Simulation summary

- LaMg5Zn2 (space group Immm): r2SCAN Drude plasma energy ħΩ_p 4.85 eV, RMS Fermi velocity 7.20 ×10⁵ m/s, product of resistivity and mean free path 15.8 ×10⁻¹⁶ Ω m², minimum plasma energy ħω_p 4.37 eV, ħω_p (max) 5.46 eV, ρ × λ (best axis) 12.0 ×10⁻¹⁶ Ω m²